{"formula": "Fe3Mn2Ni2(100) surface", "sg": "C2/m, monoclinic", "case": "film thickness 4.9 Å", "xc": "PBEsol", "remark": "not the ground state", "mean distance to the closest neighbouring atom [Å]": 2.368, "film thickness (nucleus to nucleus) [Å]": 4.134, "minimum interatomic distance [Å]": 2.275}
{"formula": "Pd3Te2", "sg": "R32", "case": "(0001) surface, 10.6 Å film", "xc": "r²SCAN", "mean distance to the closest neighbouring atom [Å]": 2.654, "film thickness (nucleus to nucleus) [Å]": 9.167, "minimum interatomic distance [Å]": 2.624}